Calculated properties

HSE06 run on Ba₁₁InAs₉ in Iba2, No. 45 finished: calculated E_gap = 1.50 eV